First-principles data

With DFT (r2SCAN), we obtain for orthorhombic CrMn6Al5 in Cmmm a NN Mn–Al separation of 2.64 angstrom and a NN Cr–Mn separation of 2.65 angstrom.
With r2SCAN+rVV10, we obtain for orthorhombic BaLa2CuS4 in Cmcm a mean atomic volume of 25.0 Å^3/atom.
Calculations on tetragonal SrNiAuP in P4/nmm with DFT (r2SCAN) yield an enthalpy of formation of -0.80 eV per atom.
With DFT (r2SCAN), we obtain for monoclinic Sr2OClF in C2/m a calculated E_g^dir of 3.73 eV.
Calculations on orthorhombic HfZr2Ir2CuAl3 in Amm2 with DFT (r2SCAN) yield an optical reflectivity R at 450 nm of 54 %, an optical reflectivity R at 550 nm of 54 %, an optical reflectivity R at 633 nm of 57 % and an optical reflectivity R at 650 nm of 58 %.
Calculations on PdAgAl2 in Fm-3m with DFT (r2SCAN) yield an imaginary part of the dielectric constant due to interband transitions at 0.5 eV of 2.9, an imaginary part of the dielectric constant due to interband transitions at 0.75 eV of 0.98, an imaginary part of the dielectric constant due to interband transitions at 1 eV of 0.58, an imaginary part of the dielectric constant due to interband transitions at 1.25 eV of 0.61, an imaginary part of the dielectric constant due to interband transitions at 1.5 eV of 4.2 and an imaginary part of the dielectric constant due to interband transitions at 2 eV of 20.
Calculations on triclinic C18H15ClN2 in P-1 with r2SCAN+rVV10 yield a m*_h (17° off [01−1]) of 2.0 m_e, a m*_h (13° off [1−1−1]) of 9.6 m_e and a m*_h (22° off [110]) of 40 m_e.
With hybrid DFT (HSE06), we obtain for orthorhombic Mg2CuN in Cmcm a calculated bandgap energy of 0.00 eV.
With r2SCAN+rVV10 shifted to the HSE06 gap, we obtain for Au(HF2)F4 in C2 an E_onset (direct absorption, α = 1/μm) of 3.73 eV, a calculated absorption onset relative to the band gap of 0.18 eV, an E_onset (direct absorption, α = 10/μm) of 3.89 eV, a linear absorption coefficient (direct transitions, 589 nm) of 0.00 per μm and an ideal solar cell efficiency for a 0.5 μm thick absorber with direct absorption only of 0.5 %.
With DFT (r2SCAN), we obtain for orthorhombic Yb(SeO3)Cl in Pnma a magnetic moment per atom of 0.00 μB/atom.
With DFT (r2SCAN), we obtain for Sc3IrCu2Al3 in P-62m a C11 of 148 GPa, a C12 of 91.3 GPa, a C13 of 91.8 GPa, a C33 of 174 GPa and a C44 of 65.6 GPa.
With r2SCAN+rVV10, we obtain for monoclinic Cd3Ga2Te6 in C2 an average Bader charge of Cd of 0.57 e, an average Bader charge of Ga of 0.71 e and an average Bader charge of Te of -0.52 e.
Calculations on tetragonal Ba2Cu4Sb3As in P-4m2 with DFT (r2SCAN) yield a resistivity–mean free path product along the worst axis of 61.0 ×10⁻¹⁶ Ω m².
With DFT (r2SCAN), we obtain for ScZrFeRh in P4mm a plasma frequency of 3.42 eV, a square root of the mean-square Fermi velocity of 5.03 ×10⁵ m/s, a product of resistivity and mean free path of 22.4 ×10⁻¹⁶ Ω m², a lowest plasma frequency ω_p of 3.33 eV, a maximum plasma energy ħω_p of 3.60 eV and a ρλ product along the best axis of 22.0 ×10⁻¹⁶ Ω m².
Calculations on GdRuO4 in C2/c with DFT (r2SCAN) yield a gadolinium 5d occupation number per atom of 1.1, an occupied Gd 5d band center relative to the valence band maximum of -3.76 eV, a gadolinium 4f occupation number per atom of 7.1, an occupied Gd 4f band center relative to the valence band maximum of -3.07 eV, a ruthenium 4d occupation number per atom of 5.6 and an occupied Ru 4d band center relative to the valence band maximum of -4.31 eV.
With DFT (r2SCAN), we obtain for monoclinic HfPdGe in P21/m a plasma frequency of 1.72 eV, a square root of the mean-square Fermi velocity of 2.97 ×10⁵ m/s, a product of resistivity and mean free path of 52.7 ×10⁻¹⁶ Ω m², a lowest plasma frequency ω_p of 1.29 eV, a maximum plasma energy ħω_p of 2.29 eV and a ρλ product along the best axis of 32.6 ×10⁻¹⁶ Ω m².
With r2SCAN + spin-orbit coupling, we obtain for orthorhombic Sr2CdAsP in Cmc21 a VB split-off energy of 0.14 eV, a spin-orbit-induced spin splitting in the valence band of 0.00 meV, a valence-band spin-splitting coefficient α of 0.14 eV Å, a conduction band spin-splitting energy of 0.00 meV and a CB spin-splitting coefficient α of 0.08 eV Å.
Calculations on tetragonal Pt5SnSi in P4/mmm with DFT (r2SCAN) yield a Pt 5d partial density of states at the Fermi level per eV per Pt atom of 0.14, a Sn 5s partial density of states at the Fermi level per eV per Sn atom of 0.034, a Sn 5p partial density of states at the Fermi level per eV per Sn atom of 0.13 and a Si 3p partial density of states at the Fermi level per eV per Si atom of 0.036.
With DFT (r2SCAN), we obtain for tetragonal Zn3Ga2Cr12S24 in I-4m2 an electron eff. mass (ab plane) of 0.41 m_e and a m_e* along c of 0.78 m_e.
Calculations on triclinic C14H24Ag2F4O4S4 in P-1 with r2SCAN+rVV10 yield a K/G of 2.53, a longitudinal wave velocity of 3.41 km/s, a speed of sound (transverse waves) of 1.73 km/s, a v_m of 1.94 km/s, a θ_D of 269 K and a κ_min of 0.82 W/mK.
Calculations on orthorhombic Bi(TeO3)F in Pca21 with r2SCAN + spin-orbit coupling yield a spin-orbit-induced spin splitting in the valence band of 13 meV, a conduction band spin-splitting energy of 140 meV and a CB spin-splitting coefficient α of 1.0 eV Å.
With r2SCAN+rVV10, we obtain for InGaS3 in Cmc21 a K/G of 2.18, a longitudinal wave velocity of 3.92 km/s, a speed of sound (transverse waves) of 2.09 km/s, a v_m of 2.34 km/s, a θ_D of 247 K and a κ_min of 0.57 W/mK.
With DFT (r2SCAN), we obtain for β-Li3N in P63/mmc an average Bader charge of Li of 0.84 e and an average Bader charge of N of -2.51 e.
With DFT (r2SCAN), we obtain for orthorhombic TlBaVO4 in Pnma an effective electron mass in the a direction of 2.2 m_e, a b-axis electron effective mass of 2.3 m_e and a m_e* along c of 11 m_e.